When an O atom (bonded to 2 Ga and 2 Zn at 1.88 to 2.01 Å) in amorphous InGaZnO$_{4}$ cooled from the melt at 3 K/ps (defect-free, melt-quenched sample 8) is calculated with r2SCAN with semicore states (remark: such values missed their lab check; a learned potential made the glass), the ¹⁷O quadrupole coupling C_Q (eQV_zz/h) is 2.85 MHz.